First-principles data

We ran DFT-PBEsol on AlIn2N2As (P3m1, no. 156) (+2% biaxial strain in the (0001) plane) and found that its ⟨σ∥⟩ (tension positive) is 3.410 GPa.
We ran DFT-r2SCAN on GaMnHfC (P-6m2, no. 187) (spins ferromagnetic) and found that its net spin moment is 0.6 μB/atom.
We ran r2SCAN-L on InHf3C (Cmcm, no. 63) (remark: doubtful: it includes the strain energy of another functional's geometry) and found that its ΔHf is -0.6 eV atom⁻¹.
We ran DFT-PBEsol on USb2 (uranium diantimonide) (P4/nmm, no. 129) and found that its average DOS within approximately ±0.4 eV of the Fermi level is 2.167 states/eV per atom and its maximum local spin moment is 1.766 Bohr magnetons. When it is measured, the ordered moment is 1.9 μB (ZrSiS type, for U).
When PF3 (phosphorus trifluoride) (P63, no. 173) (at 1 GPa) is calculated with MVS (remark: doubtful), the electron band mass is 2.16 m0.
We ran PET-OMat-S (machine-learned potential) on Cu2Lu2S5 (P42/m, no. 84) and found that its min. optical phonon freq. at Γ (imag. as negative) is 14.29 cm-1.
We ran DFT-PBEsol on Ga2NiAu (P3m1, no. 156) and found that its atomic volume is 15 A^3/atom.
When Al2InScCu4S4Se4 (C2, no. 5) (-1% biaxial strain in the (100) plane) is calculated with DFT-PBEsol, the electron band mass is 0.16 m0.
When Sc2SeO5 (Aem2, no. 39) is calculated with DFT-PBEsol, the calculated band-gap energy is 3.4 eV.
When Zn4As3P5 (P1) is calculated with DFT-r2SCAN, the ΔHf is -0.3 eV atom⁻¹.
We ran PET-MAD-S 1.6 (machine-learned potential) on Sc4CSeS (Imma) and found that its atomic volume is 20 A^3/atom.
When CaCrMoO6 (Cm) is calculated with DFT-PBEsol, the calculated band-gap energy is 0.0 eV.